First-principles data

RhCu (P-6m2), -2% biaxial strain in the (0001) plane | DFT-PBEsol | V/N: 12 Å3/atom